Computed values

the reaction CH2C(O)CHCCHCH* → CH2C(O)CHCCHC* + H* on Rh(111) / harmonic transition-state theory on rev-vdW-DF2 (remark: this method missed its lab check on barriers) / log10 of the forward rate constant in s⁻¹ (200 °C): 8.6 / log10 of the forward rate constant in s⁻¹ (300 °C): 9.3 / log10 of the forward rate constant in s⁻¹ (400 °C): 9.9 / log10 of the backward rate constant in s⁻¹ (300 °C, per site at unit coverages): 8.8
the reaction star-C4* → CCC* + C* on Mo(321), star-C4: three bare carbon atoms around a fourth / harmonic transition-state theory on r2SCAN+rVV10//rev-vdW-DF2 (remark: the same calculation in rev-vdW-DF2 missed its lab check on barriers) / log10 of the forward rate constant in s⁻¹ (200 °C): 10.6 / log10 of the forward rate constant in s⁻¹ (300 °C): 11.1 / log10 of the forward rate constant in s⁻¹ (400 °C): 11.4 / log10 of the backward rate constant in s⁻¹ (300 °C, per site at unit coverages): -1.5
dissociation step *CC(CF3)O → *CF3CO + *C on the (0001) facet of Ru / harmonic transition-state theory on r2SCAN+rVV10//rev-vdW-DF2 (remark: the same calculation in rev-vdW-DF2 missed its lab check on barriers) / log10 of the forward rate constant in s⁻¹ (200 °C): 7.2 / log10 of the forward rate constant in s⁻¹ (300 °C): 8.2 / log10 of the forward rate constant in s⁻¹ (400 °C): 8.9 / log10 of the backward rate constant in s⁻¹ (300 °C, per site at unit coverages): 5.9
the reaction Mo((CH3)3CN)* → Mo* + (CH3)3CN* on Si-terminated hexagonal MoSi2(10-11) / harmonic transition-state theory on optB88-vdW//rev-vdW-DF2 (remark: the same calculation in rev-vdW-DF2 missed its lab check on barriers; the saddle has no imaginary mode on a rigid slab; the barrier may be too low, as DFT didn't follow the whole path) / log10 of the forward rate constant in s⁻¹ (200 °C): 0.9 / log10 of the forward rate constant in s⁻¹ (300 °C): 3.0 / log10 of the forward rate constant in s⁻¹ (400 °C): 4.4 / log10 of the backward rate constant in s⁻¹ (300 °C, per site at unit coverages): 6.5
the reaction SiBr2I* → SiBrI* + Br* on Si-terminated C54-TiSi2(111) / harmonic transition-state theory on rev-vdW-DF2 (remark: this method missed its lab check on barriers) / log10 of the forward rate constant in s⁻¹ (200 °C): 10.8 / log10 of the forward rate constant in s⁻¹ (300 °C): 11.1 / log10 of the forward rate constant in s⁻¹ (400 °C): 11.3 / log10 of the backward rate constant in s⁻¹ (300 °C, per site at unit coverages): 10.4
dissociation of adsorbed NO into N* and O* on Ir(111) at an O precoverage of 9.7 nm⁻², surface cell area 1.03 nm² / harmonic transition-state theory on r2SCAN+rVV10//rev-vdW-DF2 (remark: the same calculation in rev-vdW-DF2 missed its lab check on clean surfaces' barriers; the layer rearranges into a higher form than its reference, and a lower one may exist; the barrier may be too high, as the path starts above the reactants' lowest state; the search may have missed a lower arrangement of the layer) / log10 of the forward rate constant in s⁻¹ (200 °C): -12.0 / log10 of the forward rate constant in s⁻¹ (300 °C): -7.8 / log10 of the forward rate constant in s⁻¹ (400 °C): -4.8 / log10 of the backward rate constant in s⁻¹ (300 °C, per site at unit coverages): -0.5